* scandium zirconium fluoride (ScZrF7) (space group Imm2): r2SCAN+rVV10 magnetic moment 0.00 μB per atom
* magnesium nickel iron oxide (Mg6Ni3Fe2O12) (space group C2/m): r2SCAN+U (remark: the magnetic order is undecided) magnetic moment 0.35 μB per atom
* copper tin oxide (Cu3SnO4) (space group P-1): r2SCAN+rVV10 (remark: the magnetic order is undecided) magnetic moment 0.12 μB per atom
* Hg4SiO4 (space group P-42_1c): r2SCAN+rVV10 magnetic moment 0.00 μB per atom
* LiZnTiF7 (space group R3): r2SCAN magnetic moment 0.00 μB per atom
* Hf4VC3As2 (space group P-3m1): PBEsol (remark: the magnetic order is undecided) magnetic moment 0.00 μB per atom
* copper gallium molybdenum oxide (CuGaMoO5) (space group Pbca): r2SCAN magnetic moment 0.00 μB per atom
* palladium carbide (Pd2C) (space group P-31m): r2SCAN magnetic moment 0.00 μB per atom